Calculated properties

Within RPBE ΔSCF on r2SCAN+rVV10 geometries, a surface Ru atom (bonded to 9 Ru, and to Cl of the adsorbate; level with the adsorbate-free surface's top heavy atom; one of 3 alike) beside reacted SiCl2 (split into ClSi (on Ru) and Cl (on Ru)) on bare Ru(0001) surface (at a coverage of 0.99/nm²) (remark: its lab check passed, but had no case like this; other products may be lower) is found to have a Ru 3d5/2 core-level binding energy (CLBE, Fermi-level reference, aligned to one measured peak) of 279.76 eV and a Ru 3d5/2 relative binding energy (substrate line set to zero) of -0.24 eV.